Crystal  Symmetry  Method  Enthalpy of formation [eV per atom]
PrCu2Si2  I4/mmm  r2SCAN  -0.61
Cu3 P12 Si8 W1  No. 1  r2SCAN  -0.15
Cr1 Se4 Te1  No. 13  r2SCAN+rVV10  -0.34
Al15 Co1 O32 Sn8  No. 1  r2SCAN  -2.58
Cd1 Cu2 Se4 Si1  No. 31  PBEsol  -0.36
La5 Te7  No. 2  r2SCAN+rVV10  -1.80
Ga1 In1 Se3  No. 169  r2SCAN+rVV10  -0.69
B2 Ca1 O6 Sr2  No. 12  HSE06  -2.96